First-principles data

Task: estimate the PBEsol on HSE06 geometries result for Cr incorporated on the B sublattice in cubic boron nitride (q = -2, S = 5/2, approximately T_d symmetry).
Answer: total spin population on the B atoms 0.90 electrons, total spin population on the Cr atoms 3.29 electrons and total spin population on the N atoms 0.81 electrons